Calculated properties

Within r²SCAN, the point defect Pd_Cd in zinc-blende CdS [No. 216] is found to have a nearest-neighbour Pd–S distance, charge state 0 of 2.42 Å, an off-centre displacement of the Pd atom at charge 0 of 0.16 Å, a nearest-neighbour Pd–S distance, charge state -1 of 2.41 Å and an off-centre displacement of the Pd atom at charge -1 of 0.01 Å.